Calculated properties

KP2 (Fd-3m, #227) by DFT-LDA → average volume per atom 18.9 Å^3/atom
TaMoS2Se2 (P-6m2), W substituting for Mo, 1 in 4 by SevenNet-l3i5 (machine-learned potential) (remark: doubtful: it includes the strain energy of another functional's geometry) → energy of substitution 0.11 eV
Ge2BiSbTe5 (Cm, #8), (010) facet, 6.2 Å thick by DFT (PBEsol) → CBM depth below vacuum 3.86 eV
TiP-type hafnium monophosphide, Se at the P position (site 2 of 2), substituted fraction x = 1/16 by DFT (PBEsol) → mean density of states in a window of roughly ±0.4 eV centred on E_F 0.297 states/eV per atom
Al5Ni (P2/m, #10) by PET-OMat-S (machine-learned potential) → heat of formation -0.15 eV/atom
Ga3Os (P42/mnm, #136), (001) facet, 6.7 Å thick by DFT (PBEsol) → work function φ 4.54 eV
beta-tin elemental silicon (I41/amd, #141), (110) facet, 21.9 Å thick by rSCAN (remark: doubtful: it includes the strain energy of another functional's geometry) → surface energy γ 1.18 J/m2; vs measured: Si (Fd-3m): surface energy 1.81 J/m² (single crystal, (110) face, double cantilever beam)
PdPtSe2S2 (P21/c, #14) by PET-MAD-S 1.6+D3(BJ) (machine-learned potential) → average volume per atom 20.9 Å^3/atom
α-quartz silicon(IV) oxide, B at the Si position, 16.7% B doping by r2SCAN meta-GGA → total magnetization of the cell 1 μB, maximum atom-resolved spin moment 0.211 μB
TiRh (R-3m), (11-20) surface, 10.2 Å film by DFT (PBEsol) → calculated E_gap 0.00 eV; vs measured: bulk TiRh (phase not stated): band gap 0 eV (a metal, no gap)
L12 yttrium trialuminide, Pb at the Al position, substituted fraction x = 1/24 by DFT (PBEsol) → energy of substitution 0.73 eV
W (wolfram) (Im-3m, #229), (111) facet, 7.3 Å thick by DFT (PBE) (remark: doubtful: it includes the strain energy of another functional's geometry) → surface energy γ 3.80 J/m2; vs measured: W (Im-3m): mean surface energy 2.9 J/m²
NiFe4 (C2/m, #12) by MEAM (force field) → average volume per atom 11.7 Å^3/atom
zinc blende indium monophosphide, (110) facet, 6.3 Å thick by PBE+D3 → CBM depth below vacuum 4.49 eV; vs measured: electron affinity 4.38 eV (single crystal, (110) face, photoelectric threshold minus gap)
Ge3Si3N8 (Pm, #6), neutral vacancy on the Ge sublattice (site 1 of 3), supercell of 28 atoms by PBE+D3(BJ) → total magnetization of the cell 4 μB, maximum atom-resolved spin moment 0.340 μB
scotlandite (lead sulphite), Ga at the Pb position, substituted fraction x = 1/6 by DFT (PBEsol) → energy of substitution 1.70 eV